At the DFT-PBEsol level, ordered Sn₀.₂₅Ge₀.₇₅ in R3m (+2% uniaxial strain along [0001]) shows a density of states N(E) averaged over approximately E_F ± 0.2 eV of 0.075 states/eV per atom, a strain energy of 3.353 meV atom⁻¹ and a longitudinal stress in uniaxial tension (+) or compression (−) of 2.142 GPa.
According to optB88-vdW, Re₄Y₂SiGeC₂ in Amm2 (at 6 GPa) has a density of states N(E) averaged over approximately E_F ± 0.2 eV of 0.493 states/eV per atom.
According to DFT-r2SCAN, NbSi₂C₃ in I-4m2 (-1% uniaxial strain along [001]) has a density of states N(E) averaged over approximately E_F ± 0.2 eV of 0.431 states/eV per atom, a strain energy of 0.829 meV atom⁻¹ and a longitudinal stress in uniaxial tension (+) or compression (−) of -2.161 GPa.
At the MS2 level, Ge₂SbGaTe₅ in P3m1 shows a density of states N(E) averaged over approximately E_F ± 0.2 eV of 0.278 states/eV per atom.